Simulation summary

amorphous SiO₂ with 4.1 OH/nm², reaction O-H* + Ru(tmm)(CO)3 → O-Ru(CO)3(tmm·H)* (Ru(tmm)(CO)3 = tricarbonyl(trimethylenemethane)ruthenium) at a full inhibitor layer of (tert-butyl)(dimethylamino)dimethylsilane (bound by SiMe2(tBu)(NMe2) + H* → SiC6H15* + C2H7N; 2.1 per nm²), less one molecule per cell,, 1.45 nm² cell by HSE06-D3(BJ)//r²SCAN+rVV10 (remark: not checked against measurements; from a constrained structure, not a true saddle; one patch of a glass that a learned potential made; the slab has a lower form) => transition-state energy relative to the separated reactants 0.63 eV, activation barrier from the adsorbed state 1.31 eV, transition-state energy difference between the inhibited and uninhibited surfaces (inhibited − uninhibited, each at its best site) 0.51 eV
Mo (110), bare, reaction TaCl5 → TaCl4* + Cl* at a full inhibitor layer of butanethiol (bound by BuSH → C4H9S* + ½ H2; 5.9 per nm²), less one molecule per cell,, 1.54 nm² cell by r²SCAN+rVV10 (remark: not checked against measurements; the top may be a constrained point on the way into the layer) => transition-state energy relative to the separated reactants -0.16 eV
amorphous Si₃N₄ with surface densities of 4.3 NH₂ and 4.3 NH per nm², reaction N-H* + HfCl4 → N-HfCl3* + HCl at a full inhibitor layer of pivalic acid (bound by tBuCOOH + NH2* → C5H9O2* + NH3; 3.4 per nm²), less one molecule per cell,, 1.16 nm² cell by ωB97M-V//r²SCAN+rVV10 (remark: not checked against measurements; from a constrained structure, not a true saddle; its edge-sharing tetrahedra may be unusually reactive; one patch of a glass that a learned potential made; the slab has a lower form; the true top may be higher) => transition-state energy relative to the separated reactants 0.32 eV, activation barrier from the adsorbed state 2.02 eV, transition-state energy difference between the inhibited and uninhibited surfaces (inhibited − uninhibited, each at its best site) 1.64 eV
hydrogenated amorphous silicon carbonitride (SiCN:H) with 39% H (modelled as Si36N22C28H54), reaction Si-C + NH3 → Si-NH2 + H-C of one molecule with one Si-C bond, at one 1.9 Å bond picked as typical, with the attacked Si bonded to 1 N and 3 C, and the leaving C to 1 H and 3 Si at angles of 104°, 110° and 121° to the bond by r²SCAN on r²SCAN+rVV10 geometries (remark: barely checked against measurements; the glass is a bond-switching model; probably about 0.2 eV too low, to judge by coupled cluster on molecules) => barrier height ΔE‡ relative to the infinitely separated molecule and glass 2.96 eV, ΔE‡ relative to the molecule's lowest minimum beside the bond 2.56 eV